First-principles data

Formula, System, Theory, Remark, Result
amorphous Si3N4 with 4.3 NH2 and 4.3 NH per nm², "reaction [C2H3O2]* + MoF6 → F* + [C2H3O2]MoF5 at a full inhibitor layer of acetic acid (bound by AcOH + NH2* → C2H3O2* + NH3; 4.3 per nm²), 1.16 nm² cell", HSE06-D3(BJ)//r2SCAN+rVV10, "not checked against measurements; from a constrained structure, not a true saddle; its edge-sharing tetrahedra may be unusually reactive; one patch of a glass that a learned potential made; the slab has a lower form", ΔE‡ relative to the separated reactants 0.83 eV
gaseous SiMe2(iPr), name: isopropyldimethylsilicon, CCSD(T)//ωB97X-D3(BJ), not checked against measurements, ionization energy without geometry relaxation 7.14 eV; adiabatic ionization potential 6.15 eV; E(neutral) − E(anion) with both at the neutral equilibrium geometry 0.37 eV; vertical detachment energy of the anion 1.54 eV
SiMe4 adsorbed on α-cristobalite SiO2(101) with 4.9 Si-CH3 per nm², "undissociated, 0.61 molecules/nm²", HSE06-D3//r2SCAN+rVV10, not checked against measurements, "adsorption energy, defined as E(adsorbate/surface) − E(surface) − E(free adsorbate) -0.37 eV"
gas-phase dissociative ionization e⁻ + EtCOOH → CH3CH2CO + OH⁺ + 2 e⁻, parent molecule: propionic acid, CCSD(T)//ωB97X-D3(BJ), -, 0 K thermochemical threshold energy 17.56 eV
reaction RuH(CO)3(g) + e⁻ → Ru(CO)3(g) + H⁻(g), -, PBE0-D3(BJ)//ωB97X-D3(BJ), not checked against measurements, 0 K thermochemical threshold energy 2.00 eV
YAG garnet, Na_Y defect, DD-RSH-CAM, a charge may not be stable; the host's gap may be too wide, (4+/3+) level relative to the valence band maximum 1.02 eV; (4+/3+) level's depth below the conduction band minimum 7.07 eV; (3+/2+) level relative to the valence band maximum 1.18 eV; (3+/2+) level's depth below the conduction band minimum 6.91 eV
P21/c HfO2, "epitaxially strained to the (101) plane of the polar phase at -1% biaxial strain, in its own lowest-energy orientation", LDA, not checked against measurements; the monoclinic phase is strongly distorted, smallest pseudocubic lattice constant 4.928 Å; intermediate pseudo-cubic cell parameter 5.121 Å; longest cell edge in the pseudocubic setting 5.421 Å
H-covered Si(001)-2×1, "reaction Ge2H6(g) + H* → GeH3* + GeH4(g) (exchange with a surface group; the molecule's Ge atom gives one of its own H atoms to the leaving group, and takes the surface's) at a surface Ge atom next to Si, cell cross-section 2.36 nm² parallel to the surface", transition-state theory on r2SCAN+rVV10, not checked against measurements, "base-10 logarithm of the rate constant (s⁻¹) at 800 °C, with the adsorbed state as the initial state 6.5"
gas-phase ion-pair formation e⁻ + BMe2 → BMe⁺ + CH3⁻ + e⁻, -, r2SCAN-D4//ωB97X-D3(BJ), not checked against measurements, 0 K thermochemical threshold energy 11.91 eV
the gas-phase dissociation Mg(tBu)Cl → MgCl + tBu, -, ωB97M-V//ωB97X-D3(BJ), not checked against measurements, bond dissociation energy D_0 2.10 eV
a-InGaZnO (In:Ga:Zn = 4:1:1), "O atom (bonded to 2 In and 1 Ga; to 3 In and 1 Ga without the defect; 2.10 Å from the defect) at an O vacancy (charge 0; the missing O was bonded to 2 In, 1 Ga and 1 Zn; nearest metals Ga at 1.3 Å, In at 2.0 Å, In at 2.4 Å, Zn at 2.5 Å and In at 3.5 Å)", LAK on r2SCAN geometries, such values missed their lab check; a learned potential made the glass, electric quadrupole coupling constant C_Q of the O-17 nucleus 4.62 MHz
"aqueous-phase rupture of the Nb–N linkage in NbO(OH)2-NHNbO(OH)2, a molecular model of surface-oxidised niobium nitride, by H2O2 whose O–O bond stays unbroken", "3 additional explicit waters, etchant concentration 1 mol/L, via initial coordination of the entering group to the metal", ωB97M-V/SMD//B3LYP-D4, "this method missed its lab check; rough, as its top isn't a saddle; the metal has fewer neighbors than in many solids, so may react far more easily than its film; the metal may hold too few waters; ωB97M-V's barriers on metals are below measured ones; forms with a further bridge, which can be much lower, were left out", Gibbs energy of activation at 25 °C taken as the largest increase from the reactants or any preceding minimum on or off the reaction path 39.4 kJ/mol; log10 of the Eyring rate constant per bond (s⁻¹) at 25 °C and 1 M etchant 5.9
anatase titanium dioxide, Zn_Ti defect, r2SCAN, this charge state isn't settled, "nearest-neighbour Zn–O distance, charge state +4 1.88 Å; off-center displacement of Zn (charge state +4) 0.32 Å; nearest-neighbour Zn–O distance, charge state +3 1.90 Å; off-center displacement of Zn (charge state +3) 0.23 Å; nearest-neighbour Zn–O distance, charge state +1 1.86 Å; off-center displacement of Zn (charge state +1) 0.57 Å"
a-InGaZnO4 (cooling rate 3 K/ps), "O atom (bonded to 1 In, 1 Ga and 1 Zn; 3.49 Å from the defect) at an O vacancy holding one H (charge -1; as H on metal; the missing O was bonded to 1 Ga and 2 Zn; nearest metals Ga at 1.8 Å, Zn at 2.0 Å, Zn at 2.7 Å, Ga at 3.0 Å and Ga at 3.3 Å)", HSE06 on r2SCAN geometries, "such values missed their lab check; a learned potential made the glass; metals trap two of the electrons, and in HSE06 such forms are almost never as stable as charge +1; includes a lasting rearrangement of the glass", electric quadrupole coupling constant C_Q of the O-17 nucleus 4.55 MHz
an N vacancy near the interface of Si3N4 on Si(001), "3.2 Å into the amorphous Si3N4 from interface 1, at a site bonded to 3 Si", r2SCAN, one site in one model; the defect moves or rebonds away from this site; the same calculation in HSE06 missed its lab check, (+1/-1) charge transition level above the Si VBM 0.31 eV
"polar orthorhombic (Pca21) HfO2 with Al on 6.25% of the cation sites and compensating vacancies on 1.56% of the O sites, with the dopants filling adjacent cation planes in turn, normal to the polar phase's b axis", "stress-free, Hf30Al2O63 cell", r2SCAN+rVV10, not checked against measurements, a-axis lattice parameter 5.232 Å; b lattice parameter 5.004 Å; cell parameter c 5.045 Å
product complex of the gas-phase reaction Si(CH3)3(NHSi(CH3)3) + Si(OH)3(Si(OH)3) → Si(CH3)3(Si(OH)3) + Si(CH3)3(NHSi(OH)3), "singlet; second reactant: a molecular model of an oxygen vacancy, which is an Si-Si bond; surface modeled: silica", ωB97X-D3(BJ), -, silicon–nitrogen distance for the bond that the reaction cleaves 4.70 Å; Mayer bond index of the Si-N bond that the reaction cleaves 0.00; distance between the two Si atoms of the breaking bond 4.29 Å; MBO of the breaking Si–Si bond 0.00; silicon–silicon distance for the bond formed by the reaction 2.33 Å; Si–Si Mayer bond order (bond formed in the reaction) 0.89
NaCl-type SrO–BaO superlattice with (111) orientation, "alternating 1 and 1 cation layers, zero-stress cell, space group R-3m, pseudocubic axes a ≤ b ≤ c, single domain, 0 K, constant strain", PBEsol, not checked against measurements, "dielectric constant κ normal to the layers, averaged over the field range ±1 MV/cm 34.8; induced polarization P_ind (1 MV/cm, E ⊥ layers) 2.99 μC/cm2; stored energy density at an out-of-plane field of 1 MV/cm 1.49 J/cm³"
*CH3NH decomposition to *CH3 + *NH over the Ni/Si-terminated (010) facet of NiSi (lattice constants b < a < c), -, optB88-vdW//rev-vdW-DF2, the same calculation in rev-vdW-DF2 missed its lab check, activation energy from the adsorbed reactant 1.86 eV
gaseous CoI3, name: cobalt triiodide, ωB97M-V without VV10//ωB97X-D3(BJ), -, permanent dipole moment (PDM) 0.01 D
the gas-phase dissociative ionization e⁻ + Ir(SiH3)(CO) → Ir(SiH3) + CO⁺ + 2 e⁻, -, PBE0-D3(BJ)//ωB97X-D3(BJ), "not checked against measurements; includes a large, rough spin-orbit shift", 0 K thermochemical threshold energy 16.59 eV
Si substituting for Mo at the Σ9 (114)[1-10] symmetric tilt grain boundary in bcc Mo, "GB doped with 1 Si per 0.21 nm², tension along z (GB normal) at 0 K, εxx = εyy = 0, 36-site bicrystal, min. width 4.5 Å, inter-GB distance 14 Å, εzz referred to the undoped bicrystal length, σzz > 0 for tension", r2SCAN, not fully relaxed, normal stress at 12% strain 17.8 GPa
the gas-phase dissociative electron attachment e⁻ + SiH2 → SiH + H⁻, -, r2SCAN-D4//ωB97X-D3(BJ), not checked against measurements, 0 K thermochemical threshold energy 2.43 eV
near-interface V_O in a Hf0.5Zr0.5O2/SiO2/Si(001) heterostructure, "2.6 Å into the amorphous SiO2 from interface 3, the second interface of SiO2 with Hf0.5Zr0.5O2, at a site bonded to 1 Hf + 1 Si", HSE06, one site in one model; this method missed its lab check, "total mass-weighted displacement, +2/+1 5.9 amu^½ Å"